DFT results

ordered WSe0.5Te1.5 (space group C2/m) was studied in r2SCAN+rVV10 (remark: doubtful: it includes the strain energy of another functional's geometry), where its total energy minus that of the Imm2 configuration in which 36% of pairs are unlike equals -1.653 meV per atom.